Simulation summary

Q: What does optB88-vdW//rev-vdW-DF2 give for AlF adsorbed on the Al/Ir-terminated IrAl(110) surface (remark: the same calculation in rev-vdW-DF2 missed its lab check)?
A: The E_ads (negative if bound) is -3.09 eV and the formation energy (reference species: Al(s), HF(g), H2(g)) is -3.25 eV.

Task: estimate the HSE06-D3//r²SCAN+rVV10 result for SiMe3(NMe2) adsorbed on amorphous SiO2 with 4.1 OH per nm² (coverage 0.69 per nm², intact) (remark: the same calculation in r2SCAN+rVV10 missed its lab check; one small patch, and a learned potential made the glass; the surface is metastable, as it has a lower form).
Answer: adsorption energy E_ads (negative = exothermic) -1.16 eV

Q: What does RPBE//rev-vdW-DF2 give for SiH3CH2CHCH2 on Si-terminated CoSi2(111) (remark: the same calculation in rev-vdW-DF2 missed its lab check)?
A: The E_ads (negative if bound) is 0.24 eV and the formation energy w.r.t. CH4(g) + SiH4(g) + H2(g) is 3.61 eV.

Task: estimate the r²SCAN+rVV10 result for CF adsorbed on hydroxylated m-HfO2(-111), 2.3 terminal + 2.3 bridging OH nm⁻² (coverage 0.76 per nm², intact) (remark: not checked against measurements; at best metastable, as a reacted form is lower in r2SCAN+rVV10).
Answer: adsorption energy E_ads (negative = exothermic) -2.43 eV

Task: estimate the rev-vdW-DF2//r²SCAN+rVV10 result for N2 on hydroxylated monoclinic ZrO2(-111) with 4.5 bridging OH per nm² (coverage 0.75 per nm², intact) (remark: not checked against measurements).
Answer: adsorption energy E_ads (negative = exothermic) -0.27 eV

Q: What does RPBE give for HBr adsorbed on the bare (110) facet of W (coverage 0.88 per nm², intact) (remark: the same calculation in r2SCAN+rVV10 missed its lab check; at best metastable, as a reacted form is lower in r2SCAN+rVV10)?
A: The adsorption energy E_ads (negative = exothermic) is -0.03 eV.

Task: estimate the vdW-DF2 result for SiMe3(NHSiMe3) adsorbed on Mo(110), with half a layer of O in threefold hollows (2×1) (coverage 0.89 per nm², intact) (remark: not checked against measurements).
Answer: adsorption energy E_ads (negative = exothermic) -0.73 eV

Q: What does RPBE//rev-vdW-DF2 give for Al(CH3)3 on Al/Ni-terminated NiAl(110) with 3.2 preadsorbed CH2CHCH2 per nm² (0.94 nm² cell) (remark: the same calculation in rev-vdW-DF2 missed its lab check on clean surfaces)?
A: The E_ads (negative if bound) is 0.91 eV.

Task: estimate the RPBE-D3//r²SCAN+rVV10 result for atomic N adsorbed on fluorinated rutile SnO2(110), with 4.7 terminal F and 4.7 bridging F per nm² (coverage 0.78 per nm²) (remark: not checked against measurements; depends on the slab's thickness; at best metastable, as a reacted form is lower in r2SCAN+rVV10).
Answer: adsorption energy E_ads (negative = exothermic) -0.07 eV and E_ads (vs. ½ N2) 4.99 eV

Q: What does RPA@PBEsol//r²SCAN+rVV10 give for clean NiSi(010) with adsorbed AlCl3, face indexed in Pnma with b the shortest axis (coverage 0.89 per nm², intact) (remark: not checked against measurements; the thin slab distorts; counts from the monomer, though the vapour can be largely dimers; the surface is metastable, as it has a lower form)?
A: The adsorption energy E_ads (negative = exothermic) is -1.82 eV.

Task: estimate the r²SCAN+rVV10 in VASP result for EtI adsorbed on TiN(111), with a full layer of NH in the places of the next N (coverage 1.08 per nm², intact) (remark: not checked against measurements; an idealized termination).
Answer: adsorption energy E_ads (negative = exothermic) -0.44 eV

Q: What does r²SCAN+rVV10 give for Zr(NMe2)4 adsorbed on bare InP(110) (coverage 0.68 per nm², intact) (remark: this method missed its lab check)?
A: The adsorption energy E_ads (negative = exothermic) is -2.25 eV.

Q: What does rev-vdW-DF2 give for SiH(CH3)3 on the (111) surface of iridium (remark: this method missed its lab check)?
A: The E_ads (negative if bound) is -0.43 eV and the formation energy w.r.t. CH4(g) + SiH4(g) + H2(g) is 0.25 eV.

Task: estimate the ωB97M-V//r²SCAN+rVV10 result for Al2Cl6-adsorbed hydroxylated α-Al2O3 (0001) surface, 15.3 bridging OH groups/nm² (coverage 0.73 per nm², intact) (remark: not checked against measurements; partly dissociated, with a bond stretched by over 18%).
Answer: adsorption energy E_ads (negative = exothermic) -3.33 eV

Task: estimate the ωB97M-V//r²SCAN+rVV10 result for pyridine adsorbed on hydroxylated wurtzite ZnO(0001), with 5.6 bridging OH per nm² (coverage 0.92 per nm², intact) (remark: not checked against measurements; the slab has an unscreened polarization field; a bond of the surface opens).
Answer: adsorption energy E_ads (negative = exothermic) -0.84 eV

Q: What does r²SCAN+rVV10 give for CH4 adsorbed on bare MgO(100) (coverage 0.71 per nm², intact)?
A: The adsorption energy E_ads (negative = exothermic) is -0.18 eV.

Q: What does ωB97M-V//r²SCAN+rVV10 give for adsorbed AlCl3 on Ge(111):Cl with every surface Ge site bearing one Cl (coverage 0.80 per nm², intact) (remark: not checked against measurements; counts from the monomer, though the vapour can be largely dimers)?
A: The adsorption energy E_ads (negative = exothermic) is -0.37 eV.

Task: estimate the r²SCAN+rVV10 result for atomic Cl adsorbed on bare β-Si3N4(0001) (coverage 0.67 per nm²) (remark: not checked against measurements; the surface is metastable, as it has a lower form).
Answer: adsorption energy E_ads (negative = exothermic) -3.31 eV and E_ads (vs. ½ Cl2) -2.00 eV

Task: estimate the ωB97M-V//r²SCAN+rVV10 result for adsorbed F2 on bare amorphous InGaZnO4 (coverage 0.86 per nm², intact) (remark: not checked against measurements; one small patch, and a learned potential made the glass; at best metastable, as a reacted form is lower in r2SCAN+rVV10).
Answer: adsorption energy E_ads (negative = exothermic) -0.11 eV

Q: What does optB88-vdW//rev-vdW-DF2 give for CH3OH on EtCp-precovered Ru(0001) (1.9 EtCp/nm²) (1.59 nm² cell) (remark: the same calculation in rev-vdW-DF2 missed its lab check on clean surfaces)?
A: The E_ads (negative if bound) is -0.64 eV.

Q: What does rev-vdW-DF2 give for atomic Cl adsorbed on Al-terminated θ-CuAl2(001) precovered with 5.5 Cl per nm² (1.46 nm² cell) (remark: this method missed its lab check on clean surfaces)?
A: The E_ads (negative if bound) is -3.43 eV and the coverage-induced change in adsorption energy from the clean surface (positive if weaker) is 0.47 eV.

Task: estimate the RPBE//rev-vdW-DF2 result for surface-bound CH3CHCH2 on silicon-terminated tetragonal WSi2(112) (remark: the same calculation in rev-vdW-DF2 missed its lab check).
Answer: E_ads (negative if bound) -0.58 eV and E_f (vs. CH4(g), H2(g)) 2.46 eV

Task: estimate the rev-vdW-DF2//r²SCAN+rVV10 result for SiH2(NEt2)2 adsorbed on Si(100)-(2×1), with one F on each dimer atom (coverage 0.42 per nm², intact) (remark: not checked against measurements).
Answer: adsorption energy E_ads (negative = exothermic) -0.54 eV

Task: estimate the HSE06-D3//r²SCAN+rVV10 result for OH adsorbed on bare bixbyite-structured In2O3(111) (coverage 0.56 per nm², intact) (remark: not checked against measurements).
Answer: adsorption energy E_ads (negative = exothermic) -1.57 eV

Task: estimate the rev-vdW-DF2 result for SiF3CH3 adsorbed on Ru/Si-terminated CsCl-type RuSi(110) (remark: this method missed its lab check).
Answer: E_ads (negative if bound) -0.28 eV and formation energy referenced to gas-phase CH4, SiH4, HF and H2 -4.14 eV

Q: What does RPBE-D3//r²SCAN+rVV10 give for GeH4 adsorbed on Si0.5Ge0.5(100)-(2×1), with one Cl on each dimer atom (coverage 0.82 per nm², intact) (remark: not checked against measurements; one random arrangement of the alloy)?
A: The adsorption energy E_ads (negative = exothermic) is -0.14 eV.

Q: What does optB88-vdW//rev-vdW-DF2 give for CH3F_ad on N-term. ε-TaN(10-11) (remark: the same calculation in rev-vdW-DF2 missed its lab check)?
A: The E_ads (negative if bound) is -0.90 eV and the formation energy w.r.t. CH4(g) + HF(g) + H2(g) is 0.17 eV.

Q: What does HSE06-D3//r²SCAN+rVV10 give for SiMe3Cl adsorbed on GaN(0001), with OH on three in four of the top Ga atoms and H2O on the rest (coverage 0.95 per nm², intact) (remark: not checked against measurements; the slab has an unscreened polarization field; the surface is metastable, as it has a lower form; at best metastable, as a reacted form is lower in r2SCAN+rVV10)?
A: The adsorption energy E_ads (negative = exothermic) is -0.48 eV.

Task: estimate the rev-vdW-DF2 result for SiF2 on clean C54-TiSi2(001) (coverage 0.64 per nm², intact) (remark: not checked against measurements; may include a relaxation of the slab itself; the thin slab distorts; the surface is metastable, as it has a lower form; a bond of the surface opens).
Answer: adsorption energy E_ads (negative = exothermic) -2.26 eV

Task: estimate the RPBE//rev-vdW-DF2 result for the HCHO adsorbate on the Si termination of hexagonal MoSi2(10-11) (remark: the same calculation in rev-vdW-DF2 missed its lab check).
Answer: E_ads (negative if bound) -1.35 eV and formation energy w.r.t. CH4(g) + H2O(g) + H2(g) 1.02 eV

Task: estimate the r²SCAN+rVV10 in VASP result for H2S adsorbed on a free monolayer of MoS2 (coverage 0.72 per nm², intact) (remark: not checked against measurements).
Answer: adsorption energy E_ads (negative = exothermic) -0.17 eV

Q: What does r²SCAN+rVV10//rev-vdW-DF2 give for BH2OC(CH3)(CHC(CH3)(O)) on Pt(111) (remark: the same calculation in rev-vdW-DF2 missed its lab check)?
A: The E_ads (negative if bound) is -0.97 eV and the formation energy referenced to gas-phase BH3, H2O, CH4 and H2 is 3.29 eV.